Simulation summary

Compound & Space group & System & Method & Remark & Result & observed \\
\hline
Pt$_3$Ag$_2$Cu & P$\bar{3}$m1 & - & EAM (force field) & - & mean atomic volume 14.6 A^3/atom & - \\
LuPt$_2$Al$_3$ & P6/mmm & - & r2SCAN+SOC & - & E$_f$ -1.03 eV per atom & - \\
AgCd$_2$InS$_4$ & I$\bar{4}$2m & - & PBEsol & - & elastic modulus C$_{13}$ 55.78 GPa; elastic modulus C$_{33}$ 74.39 GPa; elastic modulus C$_{44}$ 24.69 GPa; ν$_H$ 0.376; longitudinal sound velocity v$_l$ (polycrystalline) 4.148 km/s; transverse acoustic velocity v$_T$ in polycrystalline form 1.852 km/s & - \\
Ag$_2$Zn$_3$Al & R$\bar{3}$m & - & PBEsol & - & ρ × λ parallel to the c axis 8.509 10⁻¹⁶ Ω m² & - \\
L11 PtPd & - & - & HISS & - & mean density of states in a window of roughly ±0.2 eV centred on E$_F$ 1.041 states/eV per atom; ⟨v$_F$⟩ 5.094 10⁵ m/s & - \\
face-centered cubic gold & - & +1.5% uniaxial strain parallel to [001] & PBEsol & doubtful: the k-mesh, or the interpolation on it, may be too coarse & resistivity ρ at 300 K 2.4 uOhm cm & unstrained Au (Fm-3m): resistivity = 2.35 μΩ cm (DC) \\
Ca$_2$CoO$_3$ & P$\bar{3}$m1 & - & PET-OMat-S (machine-learned potential) & without LO-TO splitting & top zone-centre optical mode 511 cm⁻¹ & - \\
Ti$_5$MoCo$_4$ & P4/mmm & -1.5% isotropic strain within the (110) plane & r²SCAN & - & mean atomic volume 13.2 A^3/atom & - \\